- tetragonal W$_{3}$TiCN$_{3}$ (P4mm, no. 99), at the lattice parameters of Hf$_{3}$TiCN$_{3}$: r²SCAN electronic density of states near the Fermi level (within about 0.2 eV) 0.507 states/eV per atom